Simulation summary

Q: What does SevenNet-0 (machine-learned potential) give for orthorhombic Al3CuCo2 in Cmmm, orthorhombic?
A: The Debye temperature ΘD from the average sound velocity is 396.4 K.

Task: estimate the DFT-r2SCAN result for BaSrO8 in P2/m (1 + 1 superlattice).
Answer: N(E) within ~0.4 eV of EF 1.120 states/eV per atom